Computed values

Compound; Space group; Functional; Remark; Softest optical mode frequency at q = 0 (negative if unstable) [cm-1]
Al2B3As3Sb2; Imm2; PET-OMat-S (machine-learned potential); -; 41.61
Ga7AsSb6; I-4m2; PET-OMAD-S (machine-learned potential); -; 35.14
HgSn2Pb3S6; C2/m; r2SCAN; -; -55.65
MgNi7; Fm-3m; MACE-MPA-0 (machine-learned potential); -; 115.7
Sn2CdPbSe4; P2/m; PET-OMAD-S (machine-learned potential); -; 33.39
ScGaMgSe2STe; P1; PET-MAD-S 1.6 (machine-learned potential); -; 64.69
CuAg5O2Te; P4/mmm; MACE-MPA-0 (machine-learned potential); -; 14.95
HfLu2MgO6; R3; SevenNet-l3i5 (machine-learned potential); -; 111.1
C16H10ZnN4O2; P-1; PET-OMAD-S+D3(BJ) (machine-learned potential); doubtful: it relaxed to a cell whose proportions differ from the given one's by over 8%; -98.54
ZrTaCN; R-3m; SevenNet-0 (machine-learned potential); -; 56.51
La2FeIr4Ga3; P-4m2; r2SCAN; not the ground state; 46.72
In2Cu2Mg3; R-3m; PBEsol; -; 57.67
NaKRbP; P6_3mc; PBEsol; -; 53.21
AuHfF6; Fm-3m; PET-MAD-S 1.6 (machine-learned potential); -; -55.34
HgCdZn2Se4; I-42m; PET-OMAD-S (machine-learned potential); -; 41.06
copper(I) tetrathiophosphate; I-42m; PBEsol; -; 68.60